{"compound": "amorphous SiO2 with 4.1 OH per nm²", "system": "C atom (in C7H8OSi; bonded to 2 C and Si) of the adsorbed product of the step O-H* + O-SiPh(OMe)2* → (O)2SiPh(OMe)* + MeOH (earlier: SiPh(OMe)3 binds at O-H and loses OMe as MeOH), coverage 0.69 per nm²", "method": "HSE06 ΔSCF on r²SCAN+rVV10 geometries", "remark": "not checked against measurements; one small patch, and a learned potential made the glass; the surface is metastable, as it has a lower form; the product may have lower forms", "core-level C 1s binding-energy shift (relative to C bonded to 2 C and Si in gaseous SiPh(OMe)3) [eV]": 0.34}
{"compound": "outward diffusion of O at the ferromagnetic Co(0001) surface", "system": "2.1 O atoms/nm², from the lowest-energy site at a depth of 2.15–4.3 Å to the lowest-energy site within 2.15 Å below the surface", "method": "rev-vdW-DF2", "energy barrier for the entire pathway, neglecting zero-point vibrational energy [eV]": 1.71, "ΔZPE‡ [eV]": 0, "pre-exponential factor at 300 °C [s⁻¹]": 6.1e+12}
{"compound": "indium gallium zinc oxide (InGaZnO4)", "space_group": "No. 10", "system": "point defect Cr_{Ga}, Ga and Zn ordered in rows, charge 0, spin 3/2, about Cs symmetry, nucleus: Zn with 4 O at 1.98 to 2.01 Å, 3.35 Å from the atom with the most spin, mean of 2 alike", "method": "DFT-HSE06", "⁶⁷Zn quadrupolar coupling constant C_Q [MHz]": -5.89, "quadrupolar asymmetry parameter η_Q": 0.43, "net spin within the atom's Voronoi cell [electrons]": 0.003, "net s-electron spin within the atom's projector augmented-wave sphere [electrons]": 0.002, "local p-channel spin population (PAW-sphere projection) [electrons]": 0.001}
{"compound": "Ag substitutional at the Pt site of freestanding single-layer 1T-PtSe2", "method": "DFT-HSE06", "remark": "such sites, shapes and spins missed their lab check", "Bader partial charge on the Ag atom, cell charge -1 [e]": 0.40, "μ_spin, net, at charge -2 [μ_B]": 1, "nearest-neighbor Ag–Se distance in charge state -2 [Å]": 2.61, "Bader partial charge on the Ag atom, cell charge -2 [e]": 0.40}
{"compound": "bare copper(111)", "system": "reaction [C6H8]H* + RuO4 → [C6H8]ORuO2(OH)* at a full inhibitor layer of 1-hexyne (bound by BuCCH → C6H9* + ½ H2; 6.1 per nm²), supercell area 1.48 nm², p_gas = 10 Pa", "method": "transition-state theory on rev-vdW-DF2//r²SCAN+rVV10", "remark": "not checked against measurements; an unconfirmed saddle; each molecule is taken to wait as the bound ion; the adsorbed precursor is ionized, so this holds only at about one per cell; with estimated vibrations", "log10(k/s⁻¹) from the adsorbed state at 250 °C": 0.4}
{"compound": "diamond cubic Si", "space_group": "Fd-3m", "system": "interstitial Ca, net spin 1 μB at charge +1 and 2 μB at charge 0", "method": "HISS", "remark": "the spin is unsure; depends on the cell's size", "ΔQ (+1/0) [amu^½ Å]": 0.42, "maximum displacement of any atom between the q = +1 and q = 0 geometries [Å]": 0.03}
{"compound": "bare Ru(0001)", "system": "Cl atom (bonded to 3 Ru of the surface; one of 3 alike) of reacted MoOCl4 (split into ClMoO (on Ru) and 3 × Cl (on Ru)), coverage 0.99 per nm²", "method": "PBEsol ΔSCF on r²SCAN+rVV10 geometries", "remark": "not checked against measurements; other products may be lower", "Cl 2p3/2 binding energy shift relative to Cl bonded to Mo in gas-phase MoOCl4 (work function of the adsorbate-free surface added) [eV]": -1.66}
{"compound": "elementary step MoOCl4* → MoCl4* + O* on O-covered Mo(321) with 10.8 preadsorbed O atoms per nm²", "system": "supercell area of 1.11 nm²", "method": "harmonic transition-state theory on RPBE//rev-vdW-DF2", "remark": "the layer rearranges into a higher form than its reference, and a lower one may exist; the barrier may be far too high, as the top wasn't joined to the reactant; no saddle, as the path falls straight to the products; may be too fast, as any rise to the separated fragments isn't counted", "log10 of the reactive sticking probability at 300 °C, assuming no blocking by the layer": -4.7}
{"compound": "ruthenium silicide (Ru2Si)", "space_group": "No. 62", "system": "jump of one host Ru atom into a neighboring Ru vacancy, jump distance 2.75 Å, (Δx, Δy, Δz) = (-0.35, 0, 0.28) fractional, start: Ru on 4c, d_NN(Ru-Si) = 2.45 Å, end: Ru on 4c, d_NN(Ru-Si) = 2.44 Å", "method": "RPBE + a wind-force scattering model", "remark": "the same calculation in r2SCAN missed its lab check; may depend on the cell's size; its sign is often wrong in transition metals", "electromigration wind-force coefficient K, Z*_wind × ρ, with j parallel to the jump vector (negative = force in the direction of electron flow) [μΩ-cm]": -54}
{"compound": "interstitial Mg in amorphous AlN", "system": "net charge 0, mean of per-cell minimum-energy sites", "method": "PBEsol on r²SCAN geometries", "remark": "not checked against measurements; a learned potential made the glass", "solution energy relative to bulk Mg [eV]": 0.63, "solution energy relative to a free Mg atom [eV]": -1.08}
{"compound": "Pca2₁ HfO2", "system": "epitaxially strained to the (111) plane of the polar phase at 0% biaxial strain, in its own lowest-energy orientation", "method": "r²SCAN+rVV10", "remark": "not checked against measurements", "energy referenced to the polar Pca21 film [meV per formula unit]": 0.0}
{"compound": "formation of [MoO2(C2H3O2)(C2H4O2)(OH)(H2O)] and H2O from [MoO2(C2H3O2)(OH)(H2O)2] and C2H4O2 in aqueous solution", "system": "ligand, in any protonation state: acetate", "method": "r²SCAN-D4/SMD//B3LYP-D4 with 12 explicit outer waters", "remark": "not checked against measurements, and ωB97M-V/SMD's mean absolute error on binding constants is 1.8 log units", "log10 equilibrium constant (25 °C)": -4.4}
{"compound": "tetragonal (P42/nmc) HfO2 with Y on 12.5% of the cation sites and compensating vacancies on 3.12% of the O sites, with the dopants clustered on neighbouring sites", "system": "Hf28Y4O62 cell at its equilibrium lattice parameters", "method": "r²SCAN+rVV10", "remark": "the cell is held, and may deform if free", "effective infrared-active mode frequency [1/cm]": 183}
{"compound": "amorphous Ga2O3 containing one interstitial O2 molecule", "system": "site: beside a void, form at q = 0: triplet O2, metal bonds: none on either O, E_C − E_F = 0 eV, reference: O2(g)", "method": "DD-PBE0", "remark": "a learned potential made the glass; not checked against measurements, and a related check on crystals missed; without dispersion; one site in one model", "defect formation energy E^f[X^q] for q = 0 [eV]": 0.50, "defect formation energy E^f[X^q] for q = -1 [eV]": -1.14, "defect formation energy E^f[X^q] for q = -2 [eV]": -2.80}
{"compound": "β-Si3N4(0001) slab capped with 6.0 NH2/nm² and 6.0 NH/nm²", "system": "etch step (*N)2(*NH)Si(OH) + H2O(g) → (*N)2Si(OH)2···*NH2 (H2O adding across the Si-N back bond (to *NH)), cell area 1.50 nm²", "method": "transition-state theory on HSE06-D3(BJ)//r²SCAN+rVV10 with a ωB97M-V cluster correction", "remark": "r2SCAN+rVV10 missed its lab check on barriers", "log10(r/s⁻¹) for barrier crossing per vacant site from the gas at 1 Torr and 25 °C": -25.8, "log10(r/s⁻¹) for barrier crossing per vacant site from the gas at 1 Torr and 250 °C": -13.9, "log10(r/s⁻¹) for barrier crossing per vacant site from the gas at 1 Torr and 600 °C": -7.5, "log10 of the rate constant in s⁻¹ for reaction from the adsorbed state at 25 °C": -23.8, "log10 of the rate constant in s⁻¹ for reaction from the adsorbed state at 250 °C": -8.6, "log10 of the rate constant in s⁻¹ for reaction from the adsorbed state at 600 °C": -0.5}